First-principles data

## ordered Sn0.5Ge0.3Si0.2 (Cm, monoclinic), (001) plane strained biaxially by +1%, remaining dimensions unchanged
PET-OMat-S (machine-learned potential) results
E_strained − E_unstrained: 2.026 meV atom⁻¹
mean in-plane stress σ_∥ (positive = tensile): 1.081 GPa